Computed values

Task: estimate the r2SCAN meta-GGA result for BaCaZn2In2 [P-3m1].
Answer: hyperbolic bandwidth 0.00 eV and interband ε_2 averaged over 800–2500 nm 23

Task: estimate the r2SCAN meta-GGA result for Sr3Al2 [Cmmm].
Answer: hyperbolic bandwidth 0.00 eV and interband ε_2 averaged over 800–2500 nm 26

Q: What does r2SCAN meta-GGA give for LaRhPdIn [P-3m1]?
A: The hyperbolic bandwidth is 0.00 eV and the interband ε_2 averaged over 800–2500 nm is 34.

Q: What does r2SCAN meta-GGA give for Sr2Ag2Sn [C2/c]?
A: The hyperbolic bandwidth is 0.00 eV and the interband ε_2 averaged over 800–2500 nm is 36.